* thermally driven atomic layer deposition of RhSi on RhSi(011) (MnP prototype, b < a < c, Si termination) with the Rh(CH₂CHCH₂)(CO)₂ half-cycle followed by the Si₂H₆ half-cycle, doses: 10 Pa for 2 s then 100 Pa for 10 s, with 5 s purges: a mean-field microkinetic model on RPBE//rev-vdW-DF2 (worse than guessing on published processes) (remark: this model missed its lab check; growth from the precursor alone may be false; the model has no sink for the precursor's carbon, so any that stays limits growth; no growth of RhSi, with solid SiC favoured; that may be false, as this functional puts deposition too far uphill) net Rh loading per cycle at T = 100 °C 0.070 atoms/nm², net Si loading per cycle at T = 100 °C 0.071 atoms/nm²
* thermal ALD of Rh on Rh(111) from RhCl3, then CH3CH2OH, doses: 10 Pa for 2 s then 100 Pa for 10 s, with 5 s purges: a mean-field microkinetic model on optB88-vdW//rev-vdW-DF2 (worse than guessing on published processes) (remark: this model missed its lab check; unlimited, CVD-like growth from an endless supply of gas) net Rh loading per cycle at T = 300 °C 2.3 atoms/nm²